{"compound": "HfZrO4 (HZO)", "space_group": "Pc, #7", "system": "N_O-C_O associate, polar orthorhombic phase, Hf and Zr in alternate (001) planes, charge 0, spin 1/2, on the O site with 2 Hf and 2 Zr at a mean 2.19 Å and the O site with 2 Hf and 2 Zr at a mean 2.19 Å, about C1 symmetry, nucleus: Hf with 6 O at 2.02 to 2.26 Å and 1 N at 2.56 Å, 3.6 Å from the atom with the most spin", "method": "hybrid DFT (HSE06)", "atomic spin population (Voronoi partitioning) [electrons]": 0.022, "s-projected spin magnetization within the atom's PAW sphere [electrons]": 0.001, "spin-up minus spin-down p occupation in the atom's PAW sphere [electrons]": 0.002, "d-projected spin magnetization within the atom's PAW sphere [electrons]": 0.014}
{"compound": "Al,V co-doped antipolar orthorhombic Pbca ZrO2 with 3.12% Al and 3.12% V on the cation sites", "system": "unstressed, disorder represented by a single Zr30AlVO64 quasirandom cell", "method": "HSE06 on r2SCAN+rVV10 geometries", "remark": "not checked against measurements", "theoretical band gap (counting any defect levels) [eV]": 3.16}
{"compound": "hydroxyl-covered monoclinic HfO2(-111) with OH densities of 2.3 nm⁻² (terminal) and 2.3 nm⁻² (bridging)", "system": "surface Hf atom (bonded to 7 O; 1.8 Å below the adsorbate-free surface's top heavy atom) beside intact adsorbed AlMeCl2, surface concentration Γ = 0.76 nm⁻²", "method": "r2SCAN ΔSCF on r2SCAN+rVV10 geometries", "remark": "its lab check passed, but had no case like this; its calibration, in a metal, may not carry over; a bond of the surface opens; less sure for a transition metal in a compound", "Hf 4f7/2 BE (vs. E_vac of the adsorbate-free surface, one-point calibration to experiment) [eV]": 21.47}
{"compound": "reaction Ir(CH2CHCHCH2)(Cp)* + O* → Ir(CH2CHCHCH2)* + cyclo[CH(O)CHCHCHCH]* on Ir(111) precovered with 7.4 O per nm²", "system": "surface cell area 1.61 nm²", "method": "harmonic transition-state theory on r2SCAN+rVV10//rev-vdW-DF2", "remark": "the same calculation in rev-vdW-DF2 missed its lab check on clean surfaces' barriers; the barrier may be too high, as the path starts above the reactants' lowest state; the path may rise further; only an estimate, as no saddle converged; may be too fast, as any rise to the separated fragments isn't counted", "log10 k_fwd (s⁻¹ per site, unit coverages) at 200 °C": -14.0, "log10 k_fwd (s⁻¹ per site, unit coverages) at 300 °C": -9.4, "log10 k_fwd (s⁻¹ per site, unit coverages) at 400 °C": -6.1}